Calculations on the gas-phase dissociative electron attachment e⁻ + BCl2(OPh) → BCl2 + OPh⁻ with CCSD(T)//ωB97X-D3(BJ) (remark: not checked against measurements) yield a thermochemical onset at 0 K of 2.72 eV.
With CCSD(T)//ωB97X-D3(BJ), we obtain for the gas-phase dissociative electron attachment e⁻ + TiCp(NH2)2 → TiCp(NH2) + NH2⁻ (remark: not checked against measurements) a thermochemical onset at 0 K of 3.30 eV.
Calculations on dissociative electron attachment to gas-phase MoCl<sub>5</sub>(NH<sub>2</sub>) forming NH<sub>2</sub>⁻ and MoCl<sub>5</sub> with CCSD(T)//ωB97X-D3(BJ) (remark: not checked against measurements; some of this molecule's thresholds have a large triples correction) yield a thermochemical onset at 0 K of 0.90 eV.
Calculations on the gas-phase ion-pair formation e⁻ + FeCp(SiH3)(CO) → Fe(SiH3)(CO)⁺ (rearranged) + Cp⁻ + e⁻ with PBE0-D3(BJ)//ωB97X-D3(BJ) (remark: not checked against measurements; a ground state's spin is unsure) yield a thermochemical onset at 0 K of 9.03 eV.
With B2GP-PLYP-D3(BJ)//ωB97X-D3(BJ), we obtain for the gas-phase dissociative ionization e⁻ + LaCl2(OtBu) → LaCl(OtBu) + Cl⁺ + 2 e⁻ (remark: not checked against measurements) a thermochemical onset at 0 K of 18.13 eV.
Calculations on the gas-phase electron-impact dissociative ionization e + LaCl<sub>3</sub>(CO) → LaCl<sub>3</sub>⁺ + CO + 2e with r2SCAN-D4//ωB97X-D3(BJ) (remark: not checked against measurements) yield a thermochemical onset at 0 K of 10.35 eV.
Calculations on the gas-phase dissociative ionization e⁻ + LaCl2(OSiMe3) → LaCl(OSiMe3) + Cl⁺ + 2 e⁻ with PBE0-D3(BJ)//ωB97X-D3(BJ) (remark: not checked against measurements) yield a thermochemical onset at 0 K of 18.18 eV.
With PBE0-D3(BJ)//ωB97X-D3(BJ), we obtain for the gas-phase ion-pair formation e⁻ + TiF(NMe2) → TiF⁻ + NMe2⁺ (rearranged) + e⁻ (remark: not checked against measurements) a thermochemical onset at 0 K of 8.51 eV.
Calculations on the gas-phase dissociative electron attachment e⁻ + Sc(OH)(OiPr)2 → Sc(OH)(OiPr)⁻ + OiPr with PBE0-D3(BJ)//ωB97X-D3(BJ) (remark: not checked against measurements) yield a thermochemical onset at 0 K of 4.21 eV.
Calculations on the dissociative (e,2e) reaction of gas-phase NbF<sub>3</sub>Cl<sub>2</sub> leading to neutral NbF<sub>2</sub>Cl<sub>2</sub> and the F⁺ ion with CCSD(T)//ωB97X-D3(BJ) (remark: not checked against measurements) yield a thermochemical onset at 0 K of 22.23 eV.
With r2SCAN-D4//ωB97X-D3(BJ), we obtain for the gas-phase dissociative electron attachment e⁻ + Zr(OMe)4(PH3) → Zr(OMe)3(PH3) + OCH3⁻ (remark: not checked against measurements) a thermochemical onset at 0 K of 3.10 eV.
With ωB97M-V//ωB97X-D3(BJ), we obtain for the gas-phase dissociative electron attachment e⁻ + ScCl2(OtBu) → ScCl(OtBu)⁻ + Cl (remark: not checked against measurements) a thermochemical onset at 0 K of 4.21 eV.